DFT results

Task: estimate the r2SCAN with spin–orbit coupling result for Ba3Y2O5Cl2 in I4/mmm, No. 139.
Answer: energy separation of the spin-split valence bands 0.00 meV, valence-band linear Rashba/Dresselhaus spin-splitting coefficient 0.00 eV Å, energy separation of the spin-split conduction bands 0.00 meV and conduction-band spin-splitting constant α 0.00 eV Å

Q: What does r2SCAN with spin–orbit coupling give for RhAsTe in Pca21, No. 29?
A: The energy separation of the spin-split valence bands is 88 meV and the energy separation of the spin-split conduction bands is 13 meV.

Q: What does r2SCAN with spin–orbit coupling give for Ca5Po4Se in Immm?
A: The energy separation of the spin-split valence bands is 0.00 meV, the valence-band linear Rashba/Dresselhaus spin-splitting coefficient is 0.00 eV Å, the energy separation of the spin-split conduction bands is 0.00 meV and the conduction-band spin-splitting constant α is 0.00 eV Å.

Task: estimate the r2SCAN with spin–orbit coupling result for Ba2P2Se6 in R-3, No. 148.
Answer: energy separation of the spin-split valence bands 0.00 meV, valence-band linear Rashba/Dresselhaus spin-splitting coefficient 0.00 eV Å, energy separation of the spin-split conduction bands 0.00 meV and conduction-band spin-splitting constant α 0.00 eV Å

Q: What does r2SCAN with spin–orbit coupling give for Zr3SnO8 in P-43m, No. 215?
A: The energy separation of the spin-split valence bands is 2 meV and the energy separation of the spin-split conduction bands is 0.00 meV.

Task: estimate the r2SCAN with spin–orbit coupling result for C25H28N2O12S2 in P1.
Answer: energy separation of the spin-split valence bands 0.00 meV and energy separation of the spin-split conduction bands 0.00 meV

Q: What does r2SCAN with spin–orbit coupling give for FrTa(AsO4)2 in C2/m, No. 12?
A: The energy separation of the spin-split valence bands is 0.00 meV, the valence-band linear Rashba/Dresselhaus spin-splitting coefficient is 0.00 eV Å, the energy separation of the spin-split conduction bands is 0.00 meV and the conduction-band spin-splitting constant α is 0.00 eV Å.

Task: estimate the r2SCAN with spin–orbit coupling result for CsYBe2Cl8 in R-3, No. 148.
Answer: energy separation of the spin-split valence bands 0.00 meV, valence-band linear Rashba/Dresselhaus spin-splitting coefficient 0.00 eV Å, energy separation of the spin-split conduction bands 0.00 meV and conduction-band spin-splitting constant α 0.00 eV Å

Task: estimate the r2SCAN with spin–orbit coupling result for ZnP2S6 in C2/c, No. 15.
Answer: energy separation of the spin-split valence bands 0.00 meV, valence-band linear Rashba/Dresselhaus spin-splitting coefficient 0.00 eV Å, energy separation of the spin-split conduction bands 0.00 meV and conduction-band spin-splitting constant α 0.00 eV Å

Task: estimate the r2SCAN with spin–orbit coupling result for Rb2Zn2AsP in P-6m2, No. 187.
Answer: energy separation of the spin-split valence bands 0.00 meV and energy separation of the spin-split conduction bands 0.00 meV

Task: estimate the r2SCAN with spin–orbit coupling result for K3ZnBr5 in I4/mcm.
Answer: energy separation of the spin-split valence bands 0.00 meV, valence-band linear Rashba/Dresselhaus spin-splitting coefficient 0.00 eV Å, energy separation of the spin-split conduction bands 0.00 meV and conduction-band spin-splitting constant α 0.00 eV Å

Q: What does r2SCAN with spin–orbit coupling give for SrLaMgTaO6 in Pc, No. 7?
A: The energy separation of the spin-split valence bands is 0.00 meV and the energy separation of the spin-split conduction bands is 0.00 meV.

Q: What does r2SCAN with spin–orbit coupling give for Rb3VO(CO3)(O2)2 in Cm, No. 8?
A: The energy separation of the spin-split valence bands is 0.00 meV and the energy separation of the spin-split conduction bands is 0.00 meV.

Task: estimate the r2SCAN with spin–orbit coupling result for C5H4ClNO3S in P21/c, No. 14.
Answer: energy separation of the spin-split valence bands 0.00 meV, valence-band linear Rashba/Dresselhaus spin-splitting coefficient 0.00 eV Å, energy separation of the spin-split conduction bands 0.00 meV and conduction-band spin-splitting constant α 0.00 eV Å

Task: estimate the r2SCAN with spin–orbit coupling result for TlSbF6 in R-3m, No. 166.
Answer: energy separation of the spin-split valence bands 0.00 meV, valence-band linear Rashba/Dresselhaus spin-splitting coefficient 0.00 eV Å, energy separation of the spin-split conduction bands 0.00 meV and conduction-band spin-splitting constant α 0.00 eV Å

Task: estimate the r2SCAN with spin–orbit coupling result for Na3NpO4(O2) in P21/c, No. 14.
Answer: energy separation of the spin-split valence bands 0.00 meV, valence-band linear Rashba/Dresselhaus spin-splitting coefficient 0.00 eV Å, energy separation of the spin-split conduction bands 0.00 meV and conduction-band spin-splitting constant α 0.00 eV Å

Q: What does r2SCAN with spin–orbit coupling give for C22H16N2 in P-1, No. 2?
A: The energy separation of the spin-split valence bands is 0.00 meV, the valence-band linear Rashba/Dresselhaus spin-splitting coefficient is 0.00 eV Å, the energy separation of the spin-split conduction bands is 0.00 meV and the conduction-band spin-splitting constant α is 0.00 eV Å.

Q: What does r2SCAN with spin–orbit coupling give for beta-Si3N4 in P63/m, No. 176?
A: The energy separation of the spin-split valence bands is 0.00 meV, the valence-band linear Rashba/Dresselhaus spin-splitting coefficient is 0.00 eV Å, the energy separation of the spin-split conduction bands is 0.00 meV and the conduction-band spin-splitting constant α is 0.00 eV Å.

Task: estimate the r2SCAN with spin–orbit coupling result for BaSr3Cl8 in I4/mmm, No. 139.
Answer: energy separation of the spin-split valence bands 0.00 meV, valence-band linear Rashba/Dresselhaus spin-splitting coefficient 0.00 eV Å, energy separation of the spin-split conduction bands 0.00 meV and conduction-band spin-splitting constant α 0.00 eV Å

Task: estimate the r2SCAN with spin–orbit coupling result for abhurite (Sn21O6(OH)14Cl16).
Answer: energy separation of the spin-split valence bands 2 meV, energy separation of the spin-split conduction bands 67 meV and conduction-band spin-splitting constant α 0.50 eV Å

Q: What does r2SCAN with spin–orbit coupling give for Cs4ZnGe2O7 in P-1, No. 2?
A: The energy separation of the spin-split valence bands is 0.00 meV, the valence-band linear Rashba/Dresselhaus spin-splitting coefficient is 0.00 eV Å, the energy separation of the spin-split conduction bands is 0.00 meV and the conduction-band spin-splitting constant α is 0.00 eV Å.

Task: estimate the r2SCAN with spin–orbit coupling result for YZrSbO6 in P-31c, No. 163.
Answer: energy separation of the spin-split valence bands 0.00 meV, valence-band linear Rashba/Dresselhaus spin-splitting coefficient 0.00 eV Å, energy separation of the spin-split conduction bands 0.00 meV and conduction-band spin-splitting constant α 0.00 eV Å

Q: What does r2SCAN with spin–orbit coupling give for BiNbF10 in P-1, No. 2?
A: The energy separation of the spin-split valence bands is 0.00 meV, the valence-band linear Rashba/Dresselhaus spin-splitting coefficient is 0.00 eV Å, the energy separation of the spin-split conduction bands is 0.00 meV and the conduction-band spin-splitting constant α is 0.00 eV Å.

Task: estimate the r2SCAN with spin–orbit coupling result for C14H32N6 in P-1, No. 2.
Answer: energy separation of the spin-split valence bands 0.00 meV, valence-band linear Rashba/Dresselhaus spin-splitting coefficient 0.00 eV Å, energy separation of the spin-split conduction bands 0.00 meV and conduction-band spin-splitting constant α 0.00 eV Å

Q: What does r2SCAN with spin–orbit coupling give for GeSe in R-3m, No. 166?
A: The energy separation of the spin-split valence bands is 0.00 meV, the valence-band linear Rashba/Dresselhaus spin-splitting coefficient is 0.00 eV Å, the energy separation of the spin-split conduction bands is 0.00 meV and the conduction-band spin-splitting constant α is 0.00 eV Å.

Q: What does r2SCAN with spin–orbit coupling give for Na6OSe2 in P-3m1, No. 164?
A: The energy separation of the spin-split valence bands is 0.00 meV, the valence-band linear Rashba/Dresselhaus spin-splitting coefficient is 0.00 eV Å, the energy separation of the spin-split conduction bands is 0.00 meV and the conduction-band spin-splitting constant α is 0.00 eV Å.

Q: What does r2SCAN with spin–orbit coupling give for RaZnH4 in Pnma?
A: The energy separation of the spin-split valence bands is 0.00 meV, the valence-band linear Rashba/Dresselhaus spin-splitting coefficient is 0.00 eV Å, the energy separation of the spin-split conduction bands is 0.00 meV and the conduction-band spin-splitting constant α is 0.00 eV Å.

Q: What does r2SCAN with spin–orbit coupling give for La3CI5 in P-1, No. 2?
A: The energy separation of the spin-split valence bands is 0.00 meV, the valence-band linear Rashba/Dresselhaus spin-splitting coefficient is 0.00 eV Å, the energy separation of the spin-split conduction bands is 0.00 meV and the conduction-band spin-splitting constant α is 0.00 eV Å.

Q: What does r2SCAN with spin–orbit coupling give for GeO2 in C2?
A: The energy separation of the spin-split valence bands is 0.00 meV and the energy separation of the spin-split conduction bands is 0.00 meV.

Q: What does r2SCAN with spin–orbit coupling give for RbC6HO4Cl2·2H2O in P21/c?
A: The energy separation of the spin-split valence bands is 0.00 meV, the valence-band linear Rashba/Dresselhaus spin-splitting coefficient is 0.00 eV Å, the energy separation of the spin-split conduction bands is 0.00 meV and the conduction-band spin-splitting constant α is 0.00 eV Å.

Q: What does r2SCAN with spin–orbit coupling give for double perovskite Sr2MgUO6?
A: The energy separation of the spin-split valence bands is 0.00 meV, the valence-band linear Rashba/Dresselhaus spin-splitting coefficient is 0.00 eV Å, the energy separation of the spin-split conduction bands is 0.00 meV and the conduction-band spin-splitting constant α is 0.00 eV Å.

Task: estimate the r2SCAN with spin–orbit coupling result for Na2AgAsS4 in I-4, No. 82.
Answer: energy separation of the spin-split valence bands 0.00 meV and energy separation of the spin-split conduction bands 0.00 meV